{"compound": "Ba2P2TeO9", "space_group": "P-1", "method": "DFT (r2SCAN)", "K/G": 2.04, "longitudinal acoustic velocity [km s⁻¹]": 4.37, "transverse elastic wave velocity vt [km s⁻¹]": 2.38, "mean sound speed [km s⁻¹]": 2.65, "Debye temperature TD [K]": 318, "κ_min [W/m-K]": 0.82}
{"compound": "PdGe2", "space_group": "Fm-3m", "method": "DFT (r2SCAN)", "remark": "metallic, and in good metals electrons carry most of the heat", "K/G": 12.5, "longitudinal acoustic velocity [km s⁻¹]": 4.00, "transverse elastic wave velocity vt [km s⁻¹]": 1.07, "mean sound speed [km s⁻¹]": 1.23, "Debye temperature TD [K]": 139, "κ_min [W/m-K]": 0.50}
{"compound": "Ir3Ga4", "space_group": "R-3m", "method": "DFT (r2SCAN)", "remark": "metallic, and in good metals electrons carry most of the heat", "K/G": 3.25, "longitudinal acoustic velocity [km s⁻¹]": 4.59, "transverse elastic wave velocity vt [km s⁻¹]": 2.14, "mean sound speed [km s⁻¹]": 2.41, "Debye temperature TD [K]": 291, "κ_min [W/m-K]": 0.81}
{"compound": "SrCu9Si4", "space_group": "I4/mcm", "method": "DFT (r2SCAN)", "remark": "metallic, and in good metals electrons carry most of the heat", "K/G": 1.75, "longitudinal acoustic velocity [km s⁻¹]": 5.93, "transverse elastic wave velocity vt [km s⁻¹]": 3.38, "mean sound speed [km s⁻¹]": 3.75, "Debye temperature TD [K]": 470, "κ_min [W/m-K]": 1.2}
{"compound": "Sr2GeO4", "space_group": "Ama2", "method": "DFT (r2SCAN)", "K/G": 2.22, "longitudinal acoustic velocity [km s⁻¹]": 5.11, "transverse elastic wave velocity vt [km s⁻¹]": 2.71, "mean sound speed [km s⁻¹]": 3.03, "Debye temperature TD [K]": 362, "κ_min [W/m-K]": 0.94}
{"compound": "ScNi6Al6", "space_group": "Immm", "method": "DFT (r2SCAN)", "remark": "metallic, and in good metals electrons carry most of the heat", "K/G": 1.75, "longitudinal acoustic velocity [km s⁻¹]": 7.09, "transverse elastic wave velocity vt [km s⁻¹]": 4.04, "mean sound speed [km s⁻¹]": 4.49, "Debye temperature TD [K]": 569, "κ_min [W/m-K]": 1.5}
{"compound": "Sr2Bi2O5", "space_group": "P21/m", "method": "DFT (r2SCAN)", "K/G": 1.76, "longitudinal acoustic velocity [km s⁻¹]": 3.66, "transverse elastic wave velocity vt [km s⁻¹]": 2.08, "mean sound speed [km s⁻¹]": 2.31, "Debye temperature TD [K]": 258, "κ_min [W/m-K]": 0.61}
{"compound": "Hf2Ir3Pt3", "space_group": "Pmmm", "method": "DFT (r2SCAN)", "remark": "metallic, and in good metals electrons carry most of the heat", "K/G": 1.81, "longitudinal acoustic velocity [km s⁻¹]": 4.89, "transverse elastic wave velocity vt [km s⁻¹]": 2.76, "mean sound speed [km s⁻¹]": 3.07, "Debye temperature TD [K]": 366, "κ_min [W/m-K]": 0.93}
{"compound": "BiGa2Al(BO3)4", "space_group": "C2", "method": "DFT (r2SCAN)", "K/G": 2.49, "longitudinal acoustic velocity [km s⁻¹]": 7.51, "transverse elastic wave velocity vt [km s⁻¹]": 3.84, "mean sound speed [km s⁻¹]": 4.30, "Debye temperature TD [K]": 603, "κ_min [W/m-K]": 1.9}
{"compound": "CaMg7Cu5", "space_group": "Imm2", "method": "DFT (r2SCAN)", "remark": "metallic, and in good metals electrons carry most of the heat", "K/G": 2.26, "longitudinal acoustic velocity [km s⁻¹]": 5.06, "transverse elastic wave velocity vt [km s⁻¹]": 2.67, "mean sound speed [km s⁻¹]": 2.98, "Debye temperature TD [K]": 341, "κ_min [W/m-K]": 0.85}
{"compound": "Ir5Al6", "space_group": "Immm", "method": "DFT (r2SCAN)", "remark": "metallic, and in good metals electrons carry most of the heat", "K/G": 1.89, "longitudinal acoustic velocity [km s⁻¹]": 5.56, "transverse elastic wave velocity vt [km s⁻¹]": 3.10, "mean sound speed [km s⁻¹]": 3.45, "Debye temperature TD [K]": 424, "κ_min [W/m-K]": 1.1}
{"compound": "C9H6S2", "space_group": "P-1", "method": "r²SCAN+rVV10", "K/G": 1.83, "longitudinal acoustic velocity [km s⁻¹]": 3.71, "transverse elastic wave velocity vt [km s⁻¹]": 2.09, "mean sound speed [km s⁻¹]": 2.32, "Debye temperature TD [K]": 310, "κ_min [W/m-K]": 0.88}